Computed values

Task: estimate the r2SCAN-D4//ωB97M-V result for the gas-phase reaction InH2(tBu) → InH + isobutane (remark: not checked against measurements).
Answer: one-step enthalpic barrier at 298 K 160.7 kJ mol⁻¹

Task: estimate the PBE0-D3(BJ) result for the gas-phase reaction TeHMe → Te + CH4 (remark: not checked against measurements; the products need a change of spin).
Answer: one-step enthalpic barrier at 298 K 163.4 kJ mol⁻¹ and molar entropy of activation for one step at 298 K and 1 bar -2 J/(mol K)

Task: estimate the r2SCAN-D4//PBE0-D3(BJ) result for the gas-phase reaction Al(CH3)2Cl → Al(CH2)Cl + CH4 (remark: the same calculation in ωB97M-V missed its lab check on main-group barriers).
Answer: enthalpy barrier at 298 K for one step 317.6 kJ mol⁻¹

Task: estimate the CCSD(T)//PBE0-D3(BJ) result for the gas-phase reaction AlEtCl2 → AlHCl2 + C2H4 (remark: the same calculation in ωB97M-V missed its lab check).
Answer: one-step enthalpic barrier at 298 K 157.5 kJ mol⁻¹

Task: estimate the r2SCAN-D4//ωB97X-D3(BJ) result for the reaction MoO2Br2(g) + SiHCl3(g) → MoO2(SiCl3)Br(g) + HBr(g) (remark: not checked against measurements).
Answer: H(TS) − H(separated reactants) at 298 K on the singlet (S = 0) surface 165.4 kJ mol⁻¹

Q: What does ωB97M(2)//PBE0-D3(BJ) give for the gas-phase reaction Si(nPr)Cl3 + H2O → SiCl3(OH) + C3H8 (remark: not checked against measurements; the barrier from the reactants' complex may be much higher)?
A: The ΔH‡ (298 K), one step, relative to separated reactants is 195.4 kJ mol⁻¹.

Task: estimate the ωB97M-V//ωB97X-D3(BJ) result for the gas-phase abstraction Ir(acac)(cod) + H → Ir(CH3C(O)CHC(CH2)O)(cod) + H2 (acac: acetylacetonate, cod: 1,5-cyclooctadiene) (remark: this method missed its lab check on activation energies).
Answer: H(TS) − H(separated reactants) at 298 K on the doublet (S = 1/2) surface 29.4 kJ mol⁻¹

Q: What does CCSD(T)//ωB97X-D3(BJ) give for the gas-phase oxidative addition W(CO)5 + NH3 → WH(NH2)(CO)5 (remark: the same calculation in ωB97M-V missed its lab check on activation energies; its basis overbinds saddles with such heavy atoms, so the barrier is probably too low)?
A: The H(TS) − H(separated reactants) at 298 K on the singlet (S = 0) surface is 72.5 kJ mol⁻¹.

Q: What does ωB97M-V//ωB97X-D3(BJ) give for the gas-phase reaction Si(CH3)3(OCH3) + cyclo[OSiH2OSiH2] → Si(CH3)3(OSiH2OSiH2OCH3) (second reactant: a molecular model of a siloxane ring of two Si; surface modeled: silica) (remark: not checked against measurements)?
A: The H(TS) − H(separated reactants) at 298 K on the singlet (S = 0) surface is 22.4 kJ mol⁻¹.

Task: estimate the r2SCAN-D4//ωB97X-D3(BJ) result for the gas-phase reaction MoOF4 + SiCl(OSiH3)3 → MoOClF3 + SiF(OSiH3)3 (second reactant: a molecular model of a chloride; surface modeled: silica) (remark: not checked against measurements).
Answer: H(TS) − H(separated reactants) at 298 K on the singlet (S = 0) surface 55.8 kJ mol⁻¹

Q: What does RPBE//PBE0-D3(BJ) give for the gas-phase reaction AlH2(MeCp) → AlH + MeCpH (MeCpH: 1-methylcyclopentadiene) (remark: the same calculation in ωB97M-V missed its lab check on main-group barriers; a bond opens before this saddle, over an unknown barrier)?
A: The enthalpy barrier at 298 K for one step is 184.4 kJ mol⁻¹.

Task: estimate the r2SCAN-D4//PBE0-D3(BJ) result for the gas-phase reaction Y(OEt)3 → Y(OH)(OEt)2 + C2H4 (remark: not checked against measurements).
Answer: one-step enthalpic barrier at 298 K 266.1 kJ mol⁻¹

Task: estimate the r2SCAN-D4//PBE0-D3(BJ) result for the gas-phase reaction In(iPr-fmd)3 + NH3 → In(NH2)(iPr-fmd)2 + HiPr-fmd (iPr-fmd: N,N'-diisopropylformamidinato) (remark: not checked against measurements; the saddle lies below the separated products; the barrier from the reactants' complex may be much higher).
Answer: ΔH‡ (298 K), one step, relative to separated reactants -12.3 kJ mol⁻¹

Q: What does ωB97M-V//PBE0-D3(BJ) give for the gas-phase reaction Ni(acac)2 → Ni(acac)(CH3) + CH3C(O)CHCO (acac: acetylacetonate) (remark: this method missed its lab check on main-group barriers; the saddle lies below the separated products; unsure, as CCSD(T) disagrees; spin-contaminated; a ground state's spin is unsure; a bond opens before this saddle, over an unknown barrier; the products need a change of spin)?
A: The enthalpy barrier at 298 K for one step is 213.8 kJ mol⁻¹.

Q: What does ωB97M-V//ωB97X-D3(BJ) give for the gas-phase ligand exchange Rh(acac)(cod) + Si2H6 → RhH(cod) + CH3C(O)CHC(CH3)OSiH2SiH3 (acac: acetylacetonate, cod: 1,5-cyclooctadiene) (remark: not checked against measurements; the saddle lies below the separated products)?
A: The H(TS) − H(separated reactants) at 298 K on the singlet (S = 0) surface is 77.3 kJ mol⁻¹.

Q: What does PBE0-D3(BJ) give for the gas-phase reaction Sn(hfac)2 + H2O → Sn(OH)(hfac) + Hhfac (hfac: hexafluoroacetylacetonato) (remark: not checked against measurements; the saddle lies below the separated products; the barrier from the reactants' complex may be much higher)?
A: The ΔH‡ (298 K), one step, relative to separated reactants is 33.9 kJ mol⁻¹ and the entropic term ΔS‡ of the one-step barrier at 298 K and 1 bar, measured from separated reactants is -148 J/(mol K).

Task: estimate the ωB97M-V//ωB97X-D3(BJ) result for the gas-phase abstraction Al(CH3CH(CH3)O)(CH3)2 + OH → Al(CH3CH(CH2)O)(CH3)2 + H2O (remark: this method missed its lab check on activation energies; the saddle lies below the separated products).
Answer: H(TS) − H(separated reactants) at 298 K on the doublet (S = 1/2) surface -72.9 kJ mol⁻¹

Q: What does ωB97M-V//PBE0-D3(BJ) give for the gas-phase reaction Al(CH3CH(CH2)CH3)2(CH2CHCH2) → Al(CH3CH(CH2)CH3)(CH2CHCH2)(CH3) + CH3CHCH2 (remark: this method missed its lab check on main-group barriers; a bond opens before this saddle, over an unknown barrier)?
A: The enthalpy barrier at 298 K for one step is 150.2 kJ mol⁻¹.

Q: What does ωB97M-V//PBE0-D3(BJ) give for the gas-phase reaction TiCp(OMe)3 → TiCpH(OMe)2 + HCHO (remark: not checked against measurements)?
A: The one-step enthalpic barrier at 298 K is 225.0 kJ mol⁻¹, the Gibbs activation energy of the one-step reaction at 298 K and 1 bar is 232 kJ mol⁻¹, the Gibbs activation energy of the one-step reaction at 500 K and 1 bar is 234 kJ mol⁻¹ and the Gibbs activation energy of the one-step reaction at 700 K and 1 bar is 236 kJ mol⁻¹.

Task: estimate the r2SCAN-D4//PBE0-D3(BJ) result for the gas-phase reaction Ru(Me-amd)2(CO)2 + H2 → RuH(Me-amd)(CO)2 + HMe-amd (Me-amd: N,N'-dimethylacetamidinato) (remark: not checked against measurements; oxidative addition wasn't searched).
Answer: ΔH‡ (298 K), one step, relative to separated reactants 88.7 kJ mol⁻¹

Q: What does ωB97M-V//PBE0-D3(BJ) give for the gas-phase reaction Co(iPr-amd)2 → Co(iPr-amd)(CH3) + CH3CH(CH3)NC(CH3)NCHCH3 (iPr-amd: N,N'-diisopropylacetamidinate) (remark: this method missed its lab check on main-group barriers; the saddle lies below the separated products)?
A: The enthalpy barrier at 298 K for one step is 213.2 kJ mol⁻¹.

Task: estimate the PBE0-D3(BJ)//ωB97X-D3(BJ) result for the gas-phase abstraction reaction of InF3 with CH3 to give InF2 and CH3F (remark: the same calculation in ωB97M-V missed its lab check on activation energies).
Answer: H(TS) − H(separated reactants) at 298 K on the doublet (S = 1/2) surface 45.1 kJ mol⁻¹

Q: What does PW6B95-D3(BJ)//ωB97X-D3(BJ) give for the gas-phase protolysis MoOCl4 + HN(CH3)2 → MoO(N(CH3)2)Cl3 + HCl (remark: the same calculation in ωB97M-V missed its lab check on activation energies)?
A: The H(TS) − H(separated reactants) at 298 K on the singlet (S = 0) surface is 24.2 kJ mol⁻¹.

Q: What does CCSD(T)//PBE0-D3(BJ) give for the gas-phase reaction InEt3 + H2S → InEt2(SH) + C2H6 (remark: not checked against measurements; the barrier from the reactants' complex may be much higher)?
A: The ΔH‡ (298 K), one step, relative to separated reactants is 30.0 kJ mol⁻¹.